First-principles data

According to rev-vdW-DF2, Ru(CH3)Cp(CO)2 adsorbed on Ru(0001) precovered with 10.1 O per nm² (1.59 nm² cell) (remark: this method missed its lab check on clean surfaces; it may split as it lands) has a change in adsorption energy from the clean surface (positive if weaker) of 1.58 eV.
According to RPBE//rev-vdW-DF2, NO adsorbed on a (111) rhodium surface already carrying 1.9 ethylcyclopentadienyl ligands per square nanometer (1.57 nm² cell) (remark: the same calculation in rev-vdW-DF2 missed its lab check on clean surfaces; the clean surface's cell may differ in width) has a change in adsorption energy from the clean surface (positive if weaker) of 0.01 eV.
At the rev-vdW-DF2 level, BH3 coadsorbed with acac on Mo(321) (acac preadsorbed at 1.8 nm⁻²) (1.67 nm² cell, acac: acetylacetonate) (remark: this method missed its lab check on clean surfaces; the layer has a lower arrangement that the search missed; the clean surface's cell may differ in width) shows a change in adsorption energy from the clean surface (positive if weaker) of -0.14 eV.
At the rev-vdW-DF2 level, atomic N adsorbed on Ir(111) precovered with 1.9 (MeCp) per nm² (1.61 nm² cell) (remark: this method missed its lab check on clean surfaces; the clean surface's cell may differ in width) shows a change in adsorption energy from the clean surface (positive if weaker) of 0.08 eV.
At the optB88-vdW//rev-vdW-DF2 level, SiH4 adsorbed on a CoSi2(111) slab, Si-terminated and precovered with 3.4 EtCp per nm² (1.49 nm² cell) (remark: the same calculation in rev-vdW-DF2 missed its lab check on clean surfaces; the layer has a lower arrangement that the search missed; the clean surface's cell may differ in width) shows a change in adsorption energy from the clean surface (positive if weaker) of -0.08 eV.
At the r²SCAN+rVV10//rev-vdW-DF2 level, Pt(CH2CHCH2)2 adsorbed on Si-terminated PtSi(011) (axes b < a < c) precovered with 3.8 N(CH3)2 per nm² (1.58 nm² cell) (remark: the same calculation in rev-vdW-DF2 missed its lab check on clean surfaces; it binds differently on the clean surface) shows a change in adsorption energy from the clean surface (positive if weaker) of 2.07 eV.
At the rev-vdW-DF2 level, NbBr5 on Si-terminated NbSi2(10-12) with 6.5 preadsorbed CH3 per nm² (1.53 nm² cell) (remark: this method missed its lab check on clean surfaces; the surface itself rearranges; includes a transfer of charge that depends on the cell, and is probably overstated; it may split as it lands; an adsorbed state may be short-lived; may include a further rebuilding of the surface; it binds differently on the clean surface) shows a change in adsorption energy from the clean surface (positive if weaker) of 1.87 eV.